Simulation summary

When Cr substituting for Mg in geikielite (MgTiO3) [R-3] (1 in 14) is calculated with PBEsol+DMFT, the highest long-lived on-site d-electron moment in the paramagnetic (PM) phase is 2.931 μB and the largest instantaneous d-shell magnetic moment is 3.061 μB.